C2/m β-Ga$_2$O$_3$ as a free-standing (100) film of 6 cation layers, indexed on a 12.2 × 3.0 × 5.8 Å cell, 2×1 cell, bare, doped with 1 Sc for Ga per 35 Å² cell, dopants in the outermost cation layer by r2SCAN+rVV10 (remark: not checked against measurements) => ⟨ECoN⟩ of Sc 5.0, average Sc–ligand distance in the first coordination shell 2.057 angstrom, average Bader effective charge of Sc 2.12 e, average change in bond vectors far from the dopants 0.00 angstrom